DFT results

ZrGeO4 in P4/nbm
functional: hybrid DFT (HSE06)
calculated band gap: 5.35 eV